CaCu5-type LaCo5, uniaxial strain ∥ [1-100]: -1.5%; PET-OMat-S (machine-learned potential); ΔE vs. the undeformed cell 0.676 meV/atom; uniaxial stress σ (positive in tension) -1.100 GPa
monoclinic CdSbS2Br (C2/m), uniaxial strain ∥ [100]: +3%; DFT (PBEsol); ΔE vs. the undeformed cell 2.542 meV/atom; uniaxial stress σ (positive in tension) 1.136 GPa